Computed values

PBE+D4 predicts that Hg2Ga2SSe3 in P3m1 has a calculated energy band gap of 0.00 eV.
DFT (PBEsol) gives Hf<sub>2</sub>ZrC<sub>2</sub>N in P-3m1 (with the lattice vectors of Hf<sub>2</sub>TaC<sub>2</sub>N) an electronic density of states near the Fermi level (within about 0.2 eV) of 0.161 states/eV per atom, a direction-averaged Drude plasma frequency of 5.519 eV, an unscreened plasma energy in the basal plane of 5.963 eV, a bare c-axis plasma frequency ω<sub>p</sub>,c of 4.502 eV, a direction-averaged ρλ of 14.85 10⁻¹⁶ Ω m² and a basal-plane ρλ of 12.75 10⁻¹⁶ Ω m².
GW (G₀W₀@PBE) predicts that YScGaN3 in P3m1 (on the lattice of YScInN3) has a calculated energy band gap of 1.73 eV.
DFT (PBE) predicts that Na<sub>4</sub>SiCO<sub>6</sub> in C2 (remark: doubtful) has a directional harmonic mean hole mass ⟨1/m<sub>h</sub>*⟩⁻¹ of 5.830 mₑ.
DFT-LDA gives Hf<sub>3</sub>ZrO<sub>8</sub> in C2/c (remark: doubtful: it includes the strain energy of another functional's geometry) a formation enthalpy of -3.92 eV atom⁻¹.
r2SCAN meta-GGA predicts that Ni<sub>3</sub>Au<sub>2</sub>Cd<sub>3</sub> in Pmmm (+1.6% (001) biaxial strain, out-of-plane dimension fixed) (remark: doubtful) has an electronic density of states near the Fermi level (within about 0.2 eV) of 0.384 states/eV per atom.
DFT (PBE) predicts that NiMo in Pm-3m (with the lattice vectors of NiFe) has an electronic density of states near the Fermi level (within about 0.2 eV) of 1.356 states/eV per atom, an average Fermi velocity of 3.742 10⁵ m/s and a largest on-site spin moment of 0.000 Bohr magnetons.
r2SCAN meta-GGA predicts that KNaH<sub>4</sub>N<sub>2</sub> in Pm (at p = 1.5 GPa) has a maximum distance from N to its first-shell neighbors of 1.024 Å and a relative volume change of -9.268 %.